Computed values

ωB97X-D3(BJ) predicts that the gas-phase abstraction Cu(P(CH3)3)Cp + Cl → Cu(P(CH2)(CH3)2)Cp + HCl has a Cu Hirshfeld charge (first product) of 0.28 e, a d(Cl–H) of the new bond in the second product of 1.28 Å, a Mayer bond order of the new Cl-H bond in the second product of 0.99 and a partial atomic charge of chlorine in the second product (Hirshfeld method) of -0.13 e.